First-principles data

formula; theory; remark; reaction energy relative to isolated adsorbed species, without coadsorbate interactions [eV]
Al(CH3)Cl2* dissociation to Al(CH3)Cl* + Cl* at the (0001) surface of ruthenium; r2SCAN+rVV10//rev-vdW-DF2; "this method puts whole depositions too far uphill; a bond is so stretched that an adsorbate may be little more than its pieces"; -0.11
the reaction Mo(cyclo[CCHCHCHCHCH])(C6H6)* → Mo(C6H6)* + cyclo[CCHCHCHCHCH]* on Mo(321); rev-vdW-DF2; this method puts whole depositions too far uphill; -0.20